DFT results

Crystal  Space group  System  Functional  Remark  Result
GeSc2SeTe3  Imm2, No. 44  -  revPBE  -  theoretical lowest direct bandgap 0.413 eV
Ti(001)  Fm-3m, No. 225  d_slab = 14.2 Å  DFT (PBE)  -  mean density of states in a window of roughly ±0.2 eV centred on EF 1.907 states/eV per atom
In6PAs5  Cm, No. 8  neutral arsenic vacancy (site 2 of 5), 36-atom supercell, elemental reference states  SevenNet-0+D3(BJ) (machine-learned potential)  -  formation enthalpy 1.35 eV
ilmenite-type LiAsO3  -  nitrogen substituting for oxygen, substitution level 1/24  DFT (r2SCAN)  -  total spin magnetic moment of the cell 1 μ_B; highest spin magnetic moment among all atomic sites 0.615 μ_B
Ca4Sb2Se  P-6m2  Sn substituting for Sb, 12.5% Sn  HSE06@PBE  -  theoretical HOMO-LUMO energy gap ΔEHL 0.757 eV; total spin magnetic moment of the cell 1 μ_B; highest spin magnetic moment among all atomic sites 0.043 μ_B
ZnTlGaO4  R3m, No. 160  -  SevenNet-0+D3(BJ) (machine-learned potential)  -  arithmetic mean of the Voigt and Reuss shear moduli 40.36 GPa; VRH-averaged elastic modulus E 111.5 GPa; C11 212.9 GPa; C12 140.2 GPa; C13 124.4 GPa; C33 205.8 GPa
W2S3Se  -  neutral selenium on the sulfur site (site 2 of 3) in a sheet, cell size N_atoms = 36  revPBE  doubtful  electron affinity (EA) 3.21 eV
Zn2SSe  P3m1  neutral S vacancy (site 1 of 3), 48-atom cell, from the pure elements  r2SCAN+rVV10  -  formation enthalpy 4.14 eV